PBE run on cadmium thiogallate (CdGa2S4) finished: crystallographic density D_x = 3.831 g cm⁻³, nearest-neighbor distance averaged over all atoms = 2.346 Å, lattice constant a = 5.640 Å, unit-cell parameter c = 10.36 Å, average Ga-site bond length (4 nearest neighbors) = 2.311 Å; vs measured: density 4.03 g/cm³ (defect chalcopyrite), a = 5.577, c = 10.08 Å (defect chalcopyrite, 298 K)
PBE0 run on CuAu-ordered GaAlAs2 [P-4m2] finished: calculated direct gap E_g,dir = 2.474 eV